DFT results

formula	symmetry	functional	remark	ΔHf [eV per atom]
Bi4P2Se3	P-3m1	rVV10	-	-0.16
LiCu2VSeS3	Cm	HSE06	-	-0.87
YInGa2N4	P3m1	PET-OMat-S (machine-learned potential)	-	-0.51
ordered W0.5Mo0.5Si0.25Ge1.75	I4mm	r²SCAN	-	-0.02
NbNiSn	P63/mmc	HSE06	doubtful: it includes the strain energy of another functional's geometry	-0.24
ZrHf2O6	Cm	MACE-MPA-0 (machine-learned potential)	-	-3.54
SnSiSe3	P21/c	r2SCAN+rVV10	-	-0.48
Y2Ag2Te	P-6m2	GGA-PBEsol	-	-0.63